Crystal & Theory & Mean on site force constant (V) [N/m] & Mean on site force constant (Pt) [N/m] \\
\hline
Cr3Si-type V$_3$Pt & r²SCAN & 153 & 204 \\